Task: estimate the rev-vdW-DF2//r2SCAN+rVV10 result for the reaction [C6H5S]* + MoO2Cl2 → Cl* + [C6H5S]MoO2Cl at a full inhibitor layer of benzenethiol (bound by PhSH + NH2* → C6H5S* + NH3; 3.4 per nm²) on a-Si3N4 surface bearing 4.3 NH2 groups and 4.3 NH groups per nm² (1.16 nm² surface unit cell) (remark: not checked against measurements; its edge-sharing tetrahedra may be unusually reactive; one patch of a glass that a learned potential made; the slab has a lower form).
Answer: ΔETS (vs. separated reactants) 0.99 eV, activation barrier from the adsorbed state 1.40 eV, ΔE_rxn (separated reactants → adsorbed products) -0.54 eV and ΔE_rxn (separated reactants → separated products) 0.15 eV

Task: estimate the r2SCAN+rVV10 result for the reaction HfCp(NMe2)3 → Hf(C5H5)(NMe2)2* + NMe2* (HfCp(NMe2)3 = (cyclopentadienyl)tris(dimethylamido)hafnium) at a full inhibitor layer of 3-hexyne (bound by hexyne → C6H9* + ½ H2; 3.2 per nm²) on bare Ru(0001) surface (1.57 nm² surface unit cell) (remark: not checked against measurements; from a constrained structure, not a true saddle; the inhibitors move aside, over an unknown barrier).
Answer: ΔETS (vs. separated reactants) 2.76 eV, activation barrier from the adsorbed state 3.62 eV and change in transition-state energy due to the inhibitor (inhibited − uninhibited, most favorable site on each) 5.25 eV

Q: What does optB88-vdW//r2SCAN+rVV10 give for the reaction MoOCl4 → MoOCl3* + Cl* at a full inhibitor layer of (dimethylamino)trimethylsilane (bound by SiMe3(NMe2) → SiC5H14N* + ½ H2; 2.0 per nm²) on bare W(110) (1.48 nm² cell) (remark: not checked against measurements; the inhibitors move aside, over an unknown barrier)?
A: The ΔETS (vs. separated reactants) is -3.66 eV and the activation barrier from the adsorbed state is 0.51 eV.

Q: What does r2SCAN+rVV10 give for the reaction Si-O + HCl → Si-Cl + H-O of one molecule with one Si-O bond in a-SiO2 (scission of a representative 1.62 Å bond, with 4 O around the attacked silicon and 2 Si subtending 140° at the leaving oxygen) (remark: barely checked against measurements; a learned potential made the glass; probably about 0.2 eV too low, to judge by coupled cluster on molecules; the attacked bond doesn't fully break)?
A: The reaction barrier measured from the free molecule and the empty glass is 1.53 eV and the Ea (from the molecule's lowest state next to the bond) is 1.96 eV.

Q: What does rev-vdW-DF2//r2SCAN+rVV10 give for the reaction [C4H4N]* + HfCl4 → Cl* + [C4H4N]HfCl3 at a full inhibitor layer of pyrrole (bound by pyrrole + OH* → C4H4N* + H2O; 3.3 per nm²) on amorphous HfO2 with 6.7 OH per 100 Å² of surface (1.19 nm² surface unit cell) (remark: not checked against measurements; from a constrained structure, not a true saddle; one patch of a glass that a learned potential made; the products lie above the transition state)?
A: The ΔETS (vs. separated reactants) is -0.31 eV.

Q: What does ωB97M-V//r2SCAN+rVV10 give for the reaction [C2H5O]* + Mo(NtBu)2(NMe2)2 → NMe2* + [C2H5O]Mo(NtBu)2(NMe2) (Mo(NtBu)2(NMe2)2 = bis(tert-butylimido)bis(dimethylamido)molybdenum) at a full inhibitor layer of ethanol (bound by EtOH + OH* → C2H5O* + H2O; 5.4 per nm²) on amorphous Al2O3 with 7.2 OH per 100 Å² of surface (1.11 nm² surface unit cell) (remark: not checked against measurements; from a constrained structure, not a true saddle; one patch of a glass that a learned potential made; the constraint may raise the top; the products lie above the transition state; the slab has a lower form)?
A: The ΔETS (vs. separated reactants) is 0.79 eV.